Calculations on Y₂GeSnO₇ (#8) (-2.25% biaxial strain in the (010) plane, other dimensions held) with LAK (remark: doubtful: it includes the strain energy of another functional's geometry) yield a ΔE vs. the undeformed cell of 12.40 meV atom⁻¹. With PET-MAD-S 1.6+D3(BJ) (machine-learned potential), we obtain for Cd₄HgS₅ (#44) (+3% biaxial strain in the (001) plane, other dimensions held) a ΔE vs. the undeformed cell of 16.90 meV atom⁻¹ and a mean in-plane normal stress in the tension-positive convention of 3.372 GPa. With r2SCAN, we obtain for rutile TiO2 (P42/mnm) (+1% biaxial strain in the (001) plane) a ΔE vs. the undeformed cell of 2.432 meV atom⁻¹ and a mean in-plane normal stress in the tension-positive convention of 3.682 GPa. Calculations on Nb4S5Se3 (P3m1) (+3% biaxial strain in the (0001) plane) with r2SCAN+D3(BJ) yield a ΔE vs. the undeformed cell of 24.68 meV atom⁻¹ and a mean in-plane normal stress in the tension-positive convention of 6.168 GPa. With MACE-MPA-0 (machine-learned potential), we obtain for NbMoPt2 (Pm) (+2% biaxial strain in the (001) plane, other dimensions held) a ΔE vs. the undeformed cell of 18.70 meV atom⁻¹ and a mean in-plane normal stress in the tension-positive convention of 8.831 GPa. With GFN1-xTB (tight binding), we obtain for SnSi₂Ge₃ (#156) (+1% biaxial strain in the (0001) plane) a ΔE vs. the undeformed cell of 1.885 meV atom⁻¹ and a mean in-plane normal stress in the tension-positive convention of 1.257 GPa. Calculations on α-trisilicon tetranitride (#159) (-2% uniaxial strain along [1-100]) with PBEsol yield a ΔE vs. the undeformed cell of 4.339 meV atom⁻¹ and an applied uniaxial stress (σ > 0 for tension) of -6.532 GPa. With SCAN, we obtain for SiGe (#156) (-0.75% uniaxial strain along [0001]) a ΔE vs. the undeformed cell of 0.766 meV atom⁻¹ and an applied uniaxial stress (σ > 0 for tension) of -1.569 GPa. Calculations on Sb₂As₂Se₃Te₃ (#6) (+1.2% uniaxial strain along [100]) with PBE+D3(BJ) yield a ΔE vs. the undeformed cell of 0.385 meV atom⁻¹ and an applied uniaxial stress (σ > 0 for tension) of 0.370 GPa. Calculations on Ge₃Si₃N₈ (#5) (+1.6% uniaxial strain along [001]) with PBEsol yield a ΔE vs. the undeformed cell of 1.595 meV atom⁻¹ and an applied uniaxial stress (σ > 0 for tension) of 3.118 GPa. With WC, we obtain for ZrBeSi (P63/mmc) (-1.5% biaxial strain in the (10-10) plane) a ΔE vs. the undeformed cell of 6.714 meV atom⁻¹ and a mean in-plane normal stress in the tension-positive convention of -4.977 GPa. With PBEsol, we obtain for YNbO4 (I-4m2) (+2% uniaxial strain along [110]) a ΔE vs. the undeformed cell of 1.912 meV atom⁻¹ and an applied uniaxial stress (σ > 0 for tension) of 2.195 GPa. With CHGNet 0.3.0 (machine-learned potential), we obtain for WMoO6 (P4cc) (-1% biaxial strain in the (100) plane) (remark: doubtful) a ΔE vs. the undeformed cell of 1.855 meV atom⁻¹ and a mean in-plane normal stress in the tension-positive convention of -1.937 GPa. With MACE-MPA-0 (machine-learned potential), we obtain for Sr₂HfRuO₆ (#12) (+3% biaxial strain in the (001) plane) a ΔE vs. the undeformed cell of 16.85 meV atom⁻¹ and a mean in-plane normal stress in the tension-positive convention of 6.747 GPa. With PET-OMat-S (machine-learned potential), we obtain for Ga₈P₇As (#216) (+1.5% biaxial strain in the (111) plane) a ΔE vs. the undeformed cell of 4.954 meV atom⁻¹ and a mean in-plane normal stress in the tension-positive convention of 2.433 GPa. With PET-MAD-S 1.6 (machine-learned potential), we obtain for a nanosheet of NbWS₂Te₂ (+0.5% biaxial strain in its plane) a ΔE vs. the undeformed cell of 0.593 meV atom⁻¹ and an avg. in-plane σ2D (tension > 0) of 0.555 N/m.